Computed values

crystal, symmetry, method, result
Ba3Mg3Sb2AsH3, R3, HISS, theoretical band gap 2.59 eV
orthorhombic AlZn2Pd3, Cmmm, DFT-r2SCAN, volume 14.0 Å³ per atom